Calculated properties

## monoclinic MnPdO4 (space group P2_1/c, monoclinic), (11-1) surface plane
DFT (r2SCAN) results
remark: on (11−1), O nearest to Pd, H to O
activation barrier Ea for H2O(ads) dissociation with the exchange-correlation functional employed: 0.01 eV

## rhombohedral MgHgTe2 (space group R3m, rhombohedral), (11-20) surface plane
r2SCAN+rVV10 results
remark: on (11−20), O next to Mg, H to Mg and Te
activation barrier Ea for H2O(ads) dissociation with the exchange-correlation functional employed: 1.17 eV
ETS for H2O dissociation with this run's functional: -0.01 eV

## tetragonal Ba2HfO4 (space group I4/mmm, tetragonal), (001) surface plane
DFT (r2SCAN) results
remark: on (001), O next to Ba, H to Ba and O
activation barrier Ea for H2O(ads) dissociation with the exchange-correlation functional employed: 0.03 eV
ETS for H2O dissociation with this run's functional: -0.92 eV